Calculated properties

When the indium aluminum gallium oxide InAl2GaO6 (space group R3, rhombohedral) (under biaxial strain of +2% in the (0001) plane) is calculated with PET-OMAD-S+D3(BJ) (machine-learned potential), the volume is 9.8 Å³/atom.
When Pt (space group Fm-3m) is calculated with PBE, the density of states within about 0.2 eV of the Fermi level is 1.880 states/eV per atom, the mean Fermi velocity is 4.053 10⁵ m/s, the shear modulus (Hill average) is 55.77 GPa, the Young's modulus (Hill average) is 155.7 GPa, the elastic constant C11 is 308.6 GPa and the elastic constant C12 is 220.9 GPa. Measurements on it find a shear modulus of 62.2 GPa, a Young's modulus of 170 GPa (fcc), a C11 of 346.7 GPa (cubic, single crystal) and a C12 of 250 GPa (single crystal).